adsorbate-free monoclinic HfO2(-111), one impact of a neutral 25 eV Kr atom, θ_i = 0°, aimed at a spot 0.1 Å from the highest-lying Hf atom, trajectory line 1.69 Å from O lying at the top and 0.10 Å from Hf lying 0.9 Å below the top, T = 0 K, depth counted down from the host's highest atom, negative above it by r²SCAN molecular dynamics (remark: one trajectory, not a mean) -> depth of the projectile at t = 1.3 fs -3.65 Å, depth of the projectile at t = 9.8 fs -3.00 Å, depth of the projectile at t = 18.4 fs -2.35 Å, depth of the projectile at t = 27 fs -1.71 Å, depth of the projectile at t = 35.7 fs -1.09 Å, depth of the projectile at t = 43.3 fs -0.73 Å
GaN(0001), with three Cl for every four top Ga atoms, one impact of a neutral 50 eV Ar atom, incident along the normal, aimed at a point 0.1 Å from the highest atom, which is Cl, on a line that passes 0.13 Å from Cl 2.1 Å above the top and 0.40 Å from Ga at the top, slab at 0 K, depths below the host's highest atom, negative above it by r²SCAN molecular dynamics (remark: one trajectory, not a mean) -> depth of the projectile at t = 0.8 fs -5.77 Å, depth of the projectile at t = 5 fs -5.12 Å, depth of the projectile at t = 9.2 fs -4.47 Å, depth of the projectile at t = 13.5 fs -3.83 Å, depth of the projectile at t = 18.8 fs -3.21 Å, depth of the projectile at t = 20.1 fs -3.12 Å
F-dosed clean W(110), 14.2 F atoms/nm², one impact of a neutral 25 eV Ar atom, 0° incidence, line of flight 1.68 Å from a F atom sitting 1.6 Å above the top and 1.37 Å from another F atom sitting 1.3 Å above the top, T_slab = 0 K, depths below the topmost host atom (negative above) by r²SCAN molecular dynamics (remark: one trajectory, not a mean) -> depth of the projectile at t = 44.2 fs -0.95 Å, depth of the projectile at t = 63.5 fs -1.26 Å, depth of the projectile at t = 77.5 fs -1.86 Å, depth of the projectile at t = 90.9 fs -2.49 Å, depth of the projectile at t = 103.8 fs -3.13 Å, depth of the projectile at t = 116.7 fs -3.77 Å
β-phase Si3N4(0001), clean and reconstructed, one impact of a neutral 35 eV Ar atom, perpendicular impact 0.1 Å from the topmost atom (N), trajectory 0.10 Å from N at the top and 1.47 Å from Si at −0.6 Å relative to the top, substrate T = 0 K, at the time of greatest force on the projectile by r²SCAN molecular dynamics (remark: the slab is thin for this impact; one trajectory, not a mean) -> depth of the impinging particle referenced to the topmost atom of the host (positive downwards) -1.35 Å
Si(111) with one chemisorbed chlorine atom on every atop site, one impact of a neutral 50 eV Ar atom, θ = 0°, impact point 0.1 Å from the uppermost Si atom, impact parameter 0.10 Å to an Cl at +2.1 Å and 0.10 Å to an Si at 0 Å relative to the top, T_s = 0 K, depth positive below the highest host atom, negative above by r²SCAN molecular dynamics (remark: the slab is thin for this impact; one trajectory, not a mean) -> depth of the projectile at t = 0.8 fs -5.73 Å, depth of the projectile at t = 5 fs -5.08 Å, depth of the projectile at t = 9.2 fs -4.43 Å, depth of the projectile at t = 13.5 fs -3.79 Å, depth of the projectile at t = 18.8 fs -3.17 Å, depth of the projectile at t = 20.1 fs -3.09 Å